Simulation summary

Re4Os5B in P-6m2, no. 187 by r²SCAN => orientationally averaged coefficient of linear thermal expansion α_L at 300 K from fully quasiharmonic r²SCAN calculations 4.8 ×10⁻⁶ K⁻¹, percentage of the positive CTE contribution offset by negative-Grüneisen modes at 300 K (r2SCAN) 0.00 %
Rb8Sr6Lu6SnTe7O42 in R-3, no. 148 by r²SCAN => orientationally averaged coefficient of linear thermal expansion α_L at 300 K from fully quasiharmonic r²SCAN calculations 8.5 ×10⁻⁶ K⁻¹, percentage of the positive CTE contribution offset by negative-Grüneisen modes at 300 K (r2SCAN) 0.00 %
TaCo3 in P63/mmc, no. 194 by r²SCAN => orientationally averaged coefficient of linear thermal expansion α_L at 300 K from fully quasiharmonic r²SCAN calculations 10.4 ×10⁻⁶ K⁻¹, percentage of the positive CTE contribution offset by negative-Grüneisen modes at 300 K (r2SCAN) 0.00 %